First-principles data

clean NiSi(010) surface (indexed in Pnma with b as the shortest axis), surface Ni atom (bonded to H and 5 Si, and to Si of the adsorbate; 0.2 Å above the adsorbate-free surface's top heavy atom) beside intact adsorbed SiH3, coverage 0.89 × 10¹⁴ cm⁻²; r²SCAN ΔSCF on r²SCAN+rVV10 geometries (remark: its lab check passed, but had no case like this; the thin slab distorts; the surface is metastable, as it has a lower form; at best metastable, as a reacted form is lower); core-level Ni 2p3/2 binding-energy shift (relative to the substrate's own line) -0.57 eV; initial-state part of the Ni 2p3/2 shift (relative to the substrate's own line) -0.38 eV; final-state (screening) part of the Ni 2p3/2 shift (relative to the substrate's own line) -0.19 eV